Calculated properties

Compound; System; Method; Remark; Binding energy to the surface (negative if bound) [eV]
W(CO)6 on CH3-passivated amorphous SiO2 with 4.1 Si-bound CH3 groups per square nanometre; molecular adsorption, coverage 0.69 nm⁻²; HSE06-D3//r2SCAN+rVV10; "not checked against measurements; one small patch, and a learned potential made the glass"; -0.68